Computed values

Q: What does PBEsol+DMFT at 600 K, paramagnetic give for orthorhombic Mn2VO4 (space group Imma, no. 74) (double counting: following, kelvin: 600)?
A: The computed energy gap of the paramagnetic state from dynamical mean-field theory is 1.0 eV, the maximum persistent local magnetic moment along one axis in the paramagnetic state (DMFT) is 4.8 Bohr magnetons and the largest equal-time local moment ⟨m_z²⟩^(1/2) from dynamical mean-field theory (DMFT) is 4.83 Bohr magnetons.

Task: estimate the PBEsol+DMFT at 600 K, paramagnetic result for orthorhombic KY2NiO5 (space group Pnma, no. 62) (double counting: following, kelvin: 600).
Answer: computed energy gap of the paramagnetic state from dynamical mean-field theory 0.7 eV, maximum persistent local magnetic moment along one axis in the paramagnetic state (DMFT) 1.0 Bohr magnetons and largest equal-time local moment ⟨m_z²⟩^(1/2) from dynamical mean-field theory (DMFT) 1.34 Bohr magnetons

Task: estimate the PBEsol+DMFT at 600 K, paramagnetic result for zincochromite (zinc chromite) (double counting: following, kelvin: 600).
Answer: computed energy gap of the paramagnetic state from dynamical mean-field theory 3.0 eV, maximum persistent local magnetic moment along one axis in the paramagnetic state (DMFT) 2.9 Bohr magnetons and largest equal-time local moment ⟨m_z²⟩^(1/2) from dynamical mean-field theory (DMFT) 3.05 Bohr magnetons

Task: estimate the PBEsol+DMFT at 600 K, paramagnetic result for tetragonal MnB2O4 (space group I-4, no. 82) (double counting: following, kelvin: 600).
Answer: computed energy gap of the paramagnetic state from dynamical mean-field theory 6.2 eV, maximum persistent local magnetic moment along one axis in the paramagnetic state (DMFT) 4.9 Bohr magnetons and largest equal-time local moment ⟨m_z²⟩^(1/2) from dynamical mean-field theory (DMFT) 4.88 Bohr magnetons

Q: What does PBEsol+DMFT at 600 K, paramagnetic give for trigonal Ni2PdBr6 (space group P-3m1, no. 164) (double counting: following, kelvin: 600)?
A: The computed energy gap of the paramagnetic state from dynamical mean-field theory is 0.9 eV, the maximum persistent local magnetic moment along one axis in the paramagnetic state (DMFT) is 1.9 Bohr magnetons and the largest equal-time local moment ⟨m_z²⟩^(1/2) from dynamical mean-field theory (DMFT) is 1.90 Bohr magnetons.

Task: estimate the PBEsol+DMFT at 600 K, paramagnetic result for La2NiRhO6 (space group P21/c) (double counting: following, kelvin: 600).
Answer: computed energy gap of the paramagnetic state from dynamical mean-field theory 0.5 eV, maximum persistent local magnetic moment along one axis in the paramagnetic state (DMFT) 1.8 Bohr magnetons and largest equal-time local moment ⟨m_z²⟩^(1/2) from dynamical mean-field theory (DMFT) 1.86 Bohr magnetons

Task: estimate the PBEsol+DMFT at 600 K, paramagnetic result for tetragonal Ba2Mn3Sb2O2 (space group I4/mmm, no. 139) (double counting: following, kelvin: 600).
Answer: computed energy gap of the paramagnetic state from dynamical mean-field theory 1.2 eV, maximum persistent local magnetic moment along one axis in the paramagnetic state (DMFT) 4.8 Bohr magnetons and largest equal-time local moment ⟨m_z²⟩^(1/2) from dynamical mean-field theory (DMFT) 4.83 Bohr magnetons

Q: What does PBEsol+DMFT at 600 K, paramagnetic give for tetragonal CrMoO4 (space group I4_1md, no. 109) (double counting: following, kelvin: 600)?
A: The computed energy gap of the paramagnetic state from dynamical mean-field theory is 0.6 eV, the maximum persistent local magnetic moment along one axis in the paramagnetic state (DMFT) is 2.9 Bohr magnetons and the largest equal-time local moment ⟨m_z²⟩^(1/2) from dynamical mean-field theory (DMFT) is 3.06 Bohr magnetons.

Q: What does PBEsol+DMFT at 600 K, paramagnetic give for orthorhombic La2YMn3O9 (space group Pnma, no. 62) (double counting: following, kelvin: 600)?
A: The computed energy gap of the paramagnetic state from dynamical mean-field theory is 1.0 eV, the maximum persistent local magnetic moment along one axis in the paramagnetic state (DMFT) is 3.9 Bohr magnetons and the largest equal-time local moment ⟨m_z²⟩^(1/2) from dynamical mean-field theory (DMFT) is 3.98 Bohr magnetons.

Task: estimate the PBEsol+DMFT at 600 K, paramagnetic result for orthorhombic BeMnCl4 (space group Cmcm, no. 63) (double counting: following, kelvin: 600).
Answer: computed energy gap of the paramagnetic state from dynamical mean-field theory 5.0 eV, maximum persistent local magnetic moment along one axis in the paramagnetic state (DMFT) 4.9 Bohr magnetons and largest equal-time local moment ⟨m_z²⟩^(1/2) from dynamical mean-field theory (DMFT) 4.88 Bohr magnetons

Q: What does PBEsol+DMFT at 600 K, paramagnetic give for monoclinic La2NiTcO6 (space group P2_1/c, no. 14) (double counting: following, kelvin: 600)?
A: The computed energy gap of the paramagnetic state from dynamical mean-field theory is 2.0 eV, the maximum persistent local magnetic moment along one axis in the paramagnetic state (DMFT) is 2.6 Bohr magnetons and the largest equal-time local moment ⟨m_z²⟩^(1/2) from dynamical mean-field theory (DMFT) is 2.87 Bohr magnetons.

Q: What does PBEsol+DMFT at 600 K, paramagnetic give for NiCr2O4 (space group I41/amd) (double counting: following, kelvin: 600)?
A: The computed energy gap of the paramagnetic state from dynamical mean-field theory is 2.5 eV, the maximum persistent local magnetic moment along one axis in the paramagnetic state (DMFT) is 2.9 Bohr magnetons and the largest equal-time local moment ⟨m_z²⟩^(1/2) from dynamical mean-field theory (DMFT) is 3.06 Bohr magnetons.
In experiments on NiCr2O4 (spinel, Fd-3m), the optical gap is 1.8 eV (ceramic, 298 K, direct-transition plot, UV-Vis absorption).

Task: estimate the PBEsol+DMFT at 600 K, paramagnetic result for rhombohedral Mg2AlCr3O8 (space group R-3m, no. 166) (double counting: following, kelvin: 600).
Answer: computed energy gap of the paramagnetic state from dynamical mean-field theory 2.7 eV, maximum persistent local magnetic moment along one axis in the paramagnetic state (DMFT) 2.9 Bohr magnetons and largest equal-time local moment ⟨m_z²⟩^(1/2) from dynamical mean-field theory (DMFT) 3.07 Bohr magnetons

Q: What does PBEsol+DMFT at 600 K, paramagnetic give for orthorhombic La2FeO2S2 (space group Pccm, no. 49) (double counting: following, kelvin: 600)?
A: The computed energy gap of the paramagnetic state from dynamical mean-field theory is 1.1 eV, the maximum persistent local magnetic moment along one axis in the paramagnetic state (DMFT) is 3.7 Bohr magnetons and the largest equal-time local moment ⟨m_z²⟩^(1/2) from dynamical mean-field theory (DMFT) is 3.73 Bohr magnetons.

Task: estimate the PBEsol+DMFT at 600 K, paramagnetic result for clinopyroxene CaCoSi2O6 (double counting: following, kelvin: 600).
Answer: computed energy gap of the paramagnetic state from dynamical mean-field theory 4.6 eV, maximum persistent local magnetic moment along one axis in the paramagnetic state (DMFT) 2.9 Bohr magnetons and largest equal-time local moment ⟨m_z²⟩^(1/2) from dynamical mean-field theory (DMFT) 2.90 Bohr magnetons